Crystal	System	Method	A_iso(¹³C) [MHz]	¹³C anisotropic hyperfine parameter b (A∥ = a + 2b) [MHz]	Atomic spin population (Voronoi partitioning) [electrons]
diamond (C)	carbon–germanium complex (C_i–Ge_C), charge -1, spin 1/2, about Cs symmetry, nucleus: C with 3 C at 1.40 to 1.44 Å and 1 Ge at 1.81 Å, 1.4 Å from the atom with the most spin	PBEsol on HSE06 geometries	-20.3	-1.63	0.007
4H-SiC	chlorine–arsenic complex (ClC–AsSi), 4H polytype, charge +1, spin 1/2, on the hexagonal site of C and the hexagonal site of Si, about Cs symmetry, nucleus: C with 4 Si at 1.86 to 1.89 Å, 4.39 Å from the atom with the most spin, mean of 2 alike	PBEsol on HSE06 geometries	24.4	0.90	0.013